With r2SCAN, we obtain for CaNbO4 (P-1) an elastic stiffness constant C11 of 202 GPa, an elastic stiffness constant C12 of 60.9 GPa, an elastic stiffness constant C13 of 82.6 GPa, an elastic stiffness constant C22 of 149 GPa, an elastic stiffness constant C23 of 61.9 GPa and an elastic stiffness constant C33 of 215 GPa.
Calculations on MnNi2Cu (I4/mmm) with r2SCAN yield a net magnetization of 1.13 Bohr magnetons per atom.
Calculations on thallium borohydride (F-43m) with r2SCAN yield a calculated lowest direct energy gap with spin–orbit effects of 3.94 eV.
With r2SCAN, we obtain for PbCd6O8 (Fm-3m) a VB1–VB2 splitting of 0.00 eV.
With r2SCAN, we obtain for PtSc6O12 (R-3) an atomisation energy per atom including spin-orbit effects of 6.43 eV/atom.
With HSE06, we obtain for diantimony pentoxide (Pbam) a calculated minimum direct band gap of 1.89 eV, a calculated band gap including spin-orbit coupling of 1.15 eV and a calculated lowest direct energy gap with spin–orbit effects of 1.90 eV. When Sb2O5 (phase not stated) is measured, the band gap is 3.0 eV (anodic passive film on the metal).
Calculations on AgAlP2Se6 (C2) with r²SCAN+rVV10 yield a number of 4d electrons per silver atom in filled states of 9.9, a barycentre of the filled part of the Ag 4d band referenced to the valence band edge Ev of -3.27 eV, a number of 3p electrons per aluminum atom in filled states of 1.8, a number of 3p electrons per phosphorus atom in filled states of 3.1, a number of 4p electrons per selenium atom in filled states of 4.4 and a barycentre of the filled part of the Se 4p band referenced to the valence band edge Ev of -3.08 eV.
Calculations on La4MgRu (F-43m) with r2SCAN yield a 450 nm reflectance of 58 %, a 550 nm reflectance of 61 %, a 633 nm reflectance of 64 % and a 650 nm reflectance of 64 %.